{"compound": "polar orthorhombic (Pca21) ZrO2 with Ni on 6.25% of the cation sites and compensating vacancies on 3.12% of the O sites", "system": "relaxed lattice parameters and positions (zero stress), one Zr30Ni2O62 SQS, no configurational averaging", "method": "r²SCAN+rVV10", "⟨Z*⟩ of Ni [e]": 2.19, "⟨Z*⟩ of Zr [e]": 5.33, "⟨Z*⟩ of O [e]": -2.65}